We ran HSE06 hybrid DFT on Ga<sub>3</sub>AsTe<sub>3</sub> (space group R3m) and found that its density of states within about 0.2 eV of the Fermi level is 0.180 states/eV per atom. When Hf3Zr3PdSb2 (space group P-62m) (+3% biaxial strain in the (0001) plane) is calculated with SCAN, the density of states within about 0.2 eV of the Fermi level is 0.523 states/eV per atom. When NbSn<sub>2</sub>Se<sub>6</sub> (space group C2/m) (under 0.5 GPa) is calculated with TM, the density of states within about 0.2 eV of the Fermi level is 0.227 states/eV per atom. We ran DFT-LDA on CoPd2Zn (space group P4mm) and found that its density of states within about 0.2 eV of the Fermi level is 0.853 states/eV per atom, its mean Fermi velocity is 3.006 10⁵ m/s, its spin polarisation near the Fermi level is -57.34 %, its largest spin moment on one atom is 1.497 μB, its magnetocrystalline anisotropy (positive for an easy axis) is 0.093 meV/atom and its magnetocrystalline anisotropy per volume (positive for an easy axis) is 1.174 MJ/m³. When Nb<sub>6</sub>WPd (space group I4/mmm) is calculated with mBEEF, the density of states within about 0.2 eV of the Fermi level is 0.740 states/eV per atom. When Sc5MnPd4 (space group P4/mmm) is calculated with r²SCAN+rVV10, the density of states within about 0.2 eV of the Fermi level is 0.759 states/eV per atom, the spin polarisation near the Fermi level is -19.61 % and the largest spin moment on one atom is 3.823 μB. When Ge<sub>2</sub>MnTe<sub>4</sub> (space group R-3m) is calculated with DFT-LDA, the density of states within about 0.2 eV of the Fermi level is 0.555 states/eV per atom, the spin polarisation near the Fermi level is 13.84 % and the largest spin moment on one atom is 3.264 μB. We ran r2SCAN meta-GGA on Ni<sub>2</sub>CuIn<sub>4</sub> (space group R-3m) and found that its density of states within about 0.2 eV of the Fermi level is 0.512 states/eV per atom, its shear modulus (Hill average) is 23.52 GPa, its Young's modulus (Hill average) is 64.74 GPa, its elastic constant C11 is 115.8 GPa, its elastic constant C12 is 73.78 GPa and its elastic constant C13 is 76.05 GPa. We ran r2SCAN meta-GGA on MoCr2C (space group Cmcm) (+0.75% uniaxial strain along [100]) and found that its density of states within about 0.2 eV of the Fermi level is 0.703 states/eV per atom, its energy relative to the unstrained cell is 0.656 meV/atom and its uniaxial stress, positive in tension is 2.779 GPa. When VCrMnGe (space group F-43m) (uniaxial strain ε = -1.2% along [110]) is calculated with WC (remark: doubtful), the density of states within about 0.2 eV of the Fermi level is 0.847 states/eV per atom, the mean Fermi velocity is 2.007 10⁵ m/s and the orbital moment of the most magnetic element is 0.013 μB. We ran GGA-PBEsol on FeCl<sub>2</sub>F<sub>6</sub> (space group R-3) (under 1.5 GPa) and found that its density of states within about 0.2 eV of the Fermi level is 0.551 states/eV per atom, its spin polarisation near the Fermi level is 93.93 % and its largest spin moment on one atom is 2.187 μB. When Ag (space group Fm-3m) (+0.75% biaxial strain in the (110) plane) is calculated with DFT-LDA, the density of states within about 0.2 eV of the Fermi level is 0.272 states/eV per atom and the mean Fermi velocity is 13.98 10⁵ m/s. We ran GGA-PBEsol on Fe5Pt4Ni (space group Pmmm) and found that its density of states within about 0.2 eV of the Fermi level is 0.654 states/eV per atom, its spin polarisation near the Fermi level is -37.14 %, its largest spin moment on one atom is 2.825 μB, its orbital moment of the most magnetic element is 0.059 μB, its shear modulus (Hill average) is 104.7 GPa and its Young's modulus (Hill average) is 272.6 GPa. We ran r2SCAN meta-GGA on NbWMoSe<sub>6</sub> (space group Cm) and found that its density of states within about 0.2 eV of the Fermi level is 0.392 states/eV per atom. We ran optB86b-vdW on YFeIrSi<sub>2</sub> (space group I-4m2) (ε<sub>biax</sub> = -2% in the (001) plane) and found that its density of states within about 0.2 eV of the Fermi level is 0.509 states/eV per atom. When V3S2Se4 (space group P3m1) is calculated with LDA (VWN), the density of states within about 0.2 eV of the Fermi level is 0.770 states/eV per atom, the spin polarisation near the Fermi level is -14.79 % and the largest spin moment on one atom is 0.546 μB. We ran DFT-LDA on Ni<sub>5</sub>ZnAl<sub>2</sub> (space group Cmmm) and found that its density of states within about 0.2 eV of the Fermi level is 0.288 states/eV per atom. When Ti3SbO2 (space group P-3m1) (at 9 GPa) is calculated with SOGGA11, the density of states within about 0.2 eV of the Fermi level is 0.859 states/eV per atom. We ran r²SCAN-L on CoPdGe<sub>2</sub>Si<sub>2</sub> (space group R-3m) (at the lattice parameters of RuPdGe<sub>2</sub>Si<sub>2</sub>) and found that its density of states within about 0.2 eV of the Fermi level is 0.315 states/eV per atom. When Mo<sub>2</sub>Co (space group I4/mcm) (uniaxial strain ε = -1.5% along [110]) is calculated with BEEF-vdW, the density of states within about 0.2 eV of the Fermi level is 1.134 states/eV per atom. When cubic perovskite BaNbO<sub>3</sub> (space group Pm-3m) (ε<sub>biax</sub> = +0.5% in the (111) plane) is calculated with HSE06 hybrid DFT, the density of states within about 0.2 eV of the Fermi level is 0.177 states/eV per atom. When V<sub>4</sub>Mo<sub>3</sub>Mn (space group P4/mmm) is calculated with r2SCAN meta-GGA, the density of states within about 0.2 eV of the Fermi level is 0.571 states/eV per atom. We ran GGA-PBEsol on LaSb2 (space group Cmmm) and found that its density of states within about 0.2 eV of the Fermi level is 0.546 states/eV per atom. We ran vdW-DF-cx on BaSnS<sub>3</sub> (space group Pm-3m) (under 12 GPa) and found that its density of states within about 0.2 eV of the Fermi level is 0.364 states/eV per atom, its shear modulus (Hill average) is 47.28 GPa, its Young's modulus (Hill average) is 124.0 GPa, its elastic constant C11 is 222.5 GPa, its elastic constant C12 is 53.19 GPa and its elastic constant C44 is 31.34 GPa. When Pt<sub>2</sub>Si (diplatinum silicide) (space group P-62m) is calculated with SCAN+rVV10, the density of states within about 0.2 eV of the Fermi level is 0.199 states/eV per atom. When Hf<sub>3</sub>PAs (space group Cmcm) is calculated with optPBE-vdW, the density of states within about 0.2 eV of the Fermi level is 0.494 states/eV per atom. We ran DFT-LDA on ZrCuAl (space group Imma) (uniaxial ε_[010] = +3%, ε<sub>⊥</sub> = 0) and found that its density of states within about 0.2 eV of the Fermi level is 1.164 states/eV per atom. When La<sub>2</sub>PtAu (space group Pmc2<sub>1</sub>) is calculated with OFR2, the density of states within about 0.2 eV of the Fermi level is 0.826 states/eV per atom. When Ta<sub>2</sub>Nb<sub>2</sub>CN (space group P3m1) is calculated with AM05+SOC, the density of states within about 0.2 eV of the Fermi level is 0.395 states/eV per atom. We ran GGA-PBEsol on WMoRuNi (space group Pmm2) (uniaxial strain ε = +1.6% along [010]) and found that its density of states within about 0.2 eV of the Fermi level is 0.961 states/eV per atom, its mean Fermi velocity is 3.517 10⁵ m/s, its energy relative to the unstrained cell is 4.015 meV/atom and its uniaxial stress, positive in tension is 6.040 GPa. We ran r2SCAN meta-GGA on CeSi<sub>2</sub> (cerium disilicide) (space group I4<sub>1</sub>/amd) and found that its density of states within about 0.2 eV of the Fermi level is 1.488 states/eV per atom. When PdCu (space group R-3m) (under 9 GPa) is calculated with BLYP, the density of states within about 0.2 eV of the Fermi level is 0.480 states/eV per atom and the mean Fermi velocity is 6.104 10⁵ m/s.